{"formula": "B6CoFe5", "sg": "#38", "case": "biaxially strained by +2.4% in the (100) plane", "xc": "PET-OMat-S (machine-learned potential)", "elastic strain energy [meV atom⁻¹]": 10.50, "average in-plane stress (σxx + σyy)/2 (tensile > 0) [GPa]": 8.738}
{"formula": "ordered Mg0.6Zn0.4O", "sg": "#139", "xc": "PBEsol", "static dielectric constant κ": 14.6}
{"formula": "BiBrIn2", "sg": "#44", "case": "+2.25% biaxial strain in (001), no Poisson relaxation", "xc": "PBE", "mean density of states in a window of roughly ±0.2 eV centred on EF [states/eV per atom]": 0.335, "average band velocity magnitude at EF [10⁵ m/s]": 6.354}
{"formula": "B20 NiSi", "sg": "P213", "case": "+2.4% uniaxial strain along [001]", "xc": "PBE", "mean density of states in a window of roughly ±0.2 eV centred on EF [states/eV per atom]": 0.322}